Calculated properties

ωB97M-V without VV10//ωB97X-D3(BJ) run on gaseous Si(O)Me2, name: dimethyloxosilicon finished: dipole moment = 4.85 D
PBEsol on r2SCAN geometries run on W (Pm-3n), slip along [100] on the (011) plane, between atomic planes 0.89 Å apart (remark: not checked against measurements) finished: unstable stacking energy, atoms relaxed only perpendicular to the fault plane = 2868 mJ/m²
r2SCAN meta-GGA run on SiO2 (P3_121), α-quartz structure, in biaxial tension in (0001), equal strains in the plane, free along its normal (remark: past the first instability in r2SCAN) finished: stiffness of the softest long-wavelength acoustic mode at 34% biaxial strain = 31.0 GPa, stiffness of the softest long-wavelength acoustic mode at 36% biaxial strain = 23.6 GPa, stiffness of the softest long-wavelength acoustic mode at 38% biaxial strain = 15.6 GPa
r2SCAN+rVV10 run on tetragonal (P42/nmc) Hf0.5Zr0.5O2 with Ge on 6.25% of the cation sites and uncompensated vacancies on 1.56% of the O sites, stress-free, one quasi-random Hf15Zr15Ge2O63 cell (remark: the tetragonal cell is distorted, and is tetragonal only on average) finished: average Born effective charge of Ge = 3.40 e, average Born effective charge of Hf = 5.29 e, average Born effective charge of Zr = 5.37 e, average Born effective charge of O = -2.65 e
r2SCAN-D4//PBE0-D3(BJ) run on gas-phase reaction RhCp(CO)(NMe3) → RhCp(NMe3) + CO (remark: not checked against measurements) finished: bond dissociation energy at 298 K (as an enthalpy) = 249.3 kJ/mol
transition-state theory on optB88-vdW//r2SCAN+rVV10 run on hydroxylated m-ZrO2(-111) slab carrying 4.5 bridging OH per nm², reaction Hf(NO3)4 → Hf(NO3)3* + NO3*, 1.33 nm² cell, gas at 10 Pa (remark: r2SCAN+rVV10 missed its lab check on sticking probabilities; a higher saddle may lie on the way; includes a rearrangement of the surface; the adsorbed molecule has a nearly broken bond) finished: E_a(from adsorbed state, 250 °C) in the Arrhenius rate law = 0.76 eV, common logarithm of the forward reaction rate coefficient (per second, from the adsorbed state) at 250 °C = 6.5, log₁₀ of the forward reaction rate per surface site (s⁻¹) at 250 °C, back reaction ignored = 4.0
r2SCAN+rVV10//rev-vdW-DF2 run on reaction Mo(N(CH3)2)4* → Mo(CH3NCH2)(N(CH3)2)3* + H* on Mo/N-terminated β-Mo2N(001) (remark: the same calculation in rev-vdW-DF2 missed its lab check; may include the slab's own magnetism) finished: transition-state energy relative to the adsorbed reactant = 0.69 eV, transition-state energy relative to the gas-phase reactant = -4.18 eV
transition-state theory on RPBE//r2SCAN+rVV10 run on otherwise clean GaAs(110) surface, reaction PH2* → PH* + H* (decomposition of an adsorbed fragment; the group's H moves to a surface As atom that is three or more bonds from its site, and its P atom bonds to a surface Ga atom that is two bonds from its site) at two bonded surface atoms (Ga-PH2 and As-H), 1.35 nm² cell (remark: r2SCAN+rVV10 missed its lab check on barriers) finished: log10 of k in 1/s for the activated step at a temperature of 400 °C = -1.2, log10 of k in 1/s for the activated step at a temperature of 550 °C = 1.1, log10 of k in 1/s for the activated step at a temperature of 700 °C = 2.8
r2SCAN + T-matrix and Boltzmann transport run on beta-Ga2O3 (C2/m), hafnium replacing gallium, octahedral Ga site, charge +1, no free-carrier scattering, 1e20 defects/cm³ (remark: this method missed its lab check on dopants that give free carriers; the defect's scattering is probably a little low; the longest shear waves are probably too slow) finished: mean inverse phonon lifetime at 1 THz from defect-induced force-constant changes alone = 0.081 ns⁻¹
r2SCAN meta-GGA run on Al-terminated L12 Al3Sc(100) roughened by a half-monolayer strip of its own atoms between two straight steps, steps about 12.3 Å apart, 100 Å² surface cell (remark: not checked against measurements) finished: k∥-conserving fraction of electron reflection = 0.35, interband reflection fraction for electrons = 0.22
r2SCAN ΔSCF on r2SCAN+rVV10 geometries run on amorphous HfO2 with 6.7 OH per nm², surface O atom (bonded to 2 H and Hf; donating an H bond to F; 0.4 Å above the adsorbate-free surface's top heavy atom) beside intact adsorbed WF6, coverage 0.84 per nm² (remark: its lab check passed, but had no case like this; one small patch, and a learned potential made the glass; partly dissociated, with a bond stretched by over 18%; a bond of the surface opens) finished: oxygen 1s ionisation energy referred to the adsorbate-free surface's vacuum level after calibration against a single measured line = 538.88 eV, O 1s core-level shift with respect to the substrate line = 4.53 eV, initial-state term of ΔE_B(O 1s) relative to the substrate line = 2.37 eV, final-state (screening) contribution to the O 1s binding energy shift from the substrate line = 2.16 eV
DD-RSH-CAM run on corundum (Al2O3), beryllium replacing aluminum (remark: the host's gap may be too wide; this method missed its lab check) finished: (0/−) charge transition level above the VBM = 2.65 eV, (0/−) charge transition level below the CBM = 7.33 eV